DFT (PBEsol) run on Na2CaGeCl6 (R3), -1.5% biaxial strain in the (0001) plane finished: energy relative to the unstrained cell = 1.314 meV/atom, mean in-plane stress, positive in tension = -0.556 GPa